Crystal & System & Theory & Remark & Upper bound of the ALD temperature window, 50–400 °C scan [°C] \\
\hline
thermal ALD of Ir on Ir(111) from Ir(MeCp)(cod), then O2 & doses: 10 Pa for 2 s then 100 Pa for 10 s, with 5 s purges, cod: 1,5-cyclooctadiene & a mean-field microkinetic model on optB88-vdW//rev-vdW-DF2 (worse than guessing on published processes) & this model missed its lab check; the model has no sink for the precursor's carbon, so any that stays limits growth; no sign that the precursor is stable; near this end, the outcome rests on a by-product's vapour pressure, which is very unsure; near this end, etching may be this functional's error & 375 \\
rhodium deposition on a Rh(111) substrate by thermal ALD with sequential Rh(CpEt)(CO)2 and H2O exposures & doses: 10 Pa for 2 s then 100 Pa for 10 s, with 5 s purges & a mean-field microkinetic model on r2SCAN+rVV10//rev-vdW-DF2 (worse than guessing on published processes) & this model missed its lab check; the model has no sink for the precursor's carbon, so any that stays limits growth; no sign that the precursor is stable; the slab's lower magnetic state isn't used & 400 \\
Ru(Me-amd)2(CO)2/O2 thermal ALD process for Ru on Ru(0001) & doses: 10 Pa for 2 s then 100 Pa for 10 s, with 5 s purges, Me-amd: N,N'-dimethylacetamidinate & a mean-field microkinetic model on r2SCAN+rVV10//rev-vdW-DF2 (worse than guessing on published processes) & this model missed its lab check; the model has no sink for the precursor's carbon, so any that stays limits growth; no sign that the precursor is stable & 400 \\